Simulation summary

Calculations on Al(CH3)Cl adsorbed on CoAl(110) exposing both Al and Co atoms with rev-vdW-DF2 yield a shortest bond from adsorbate Al to surface Co of 2.26 Å, a shortest bond from adsorbate Al to surface Al of 3.03 Å, a shortest bond from adsorbate Cl to surface Co of 2.40 Å, a Al-C bond length within the adsorbate of 1.96 Å, a C-H bond length within the adsorbate of 1.10 Å and a Al-Cl bond length within the adsorbate of 2.29 Å.